According to LDA (VWN), YCuIn (space group P6_3/mmc, No. 194) has a computed E_g of 0.00 eV.
According to PBEsol+DMFT, CaTi2Pt3 (space group P4/mmm, No. 123) has a computed E_g of 0.00 eV.
In experiments on unstrained NiPSe3 (C2/m), the optical gap is 1.2 eV. According to LDA, nickel phosphorus triselenide (space group C2/m, No. 12) (biaxial ε_∥ = +3.6%, (001) plane) (remark: not the ground state) has a computed E_g of 0.00 eV.
According to HSE06, BaPt2Cu4 (space group I4/mmm, No. 139) has a computed E_g of 0.00 eV.
According to HSEsol, MgYZn2Pb (space group I-4m2) has a computed E_g of 0.00 eV.
At the PBEsol level, FePd2Cu (space group P4/mmm, No. 123) shows a computed E_g of 0.00 eV.
According to B3LYP+SOC, ordered GaTe0.125Se0.875 (space group P3m1, No. 156) (-0.75% [11-20] uniaxial strain) has a computed E_g of 1.40 eV.
According to HSE06, Mg2AuCu (space group Fm-3m, No. 225) has a computed E_g of 0.00 eV.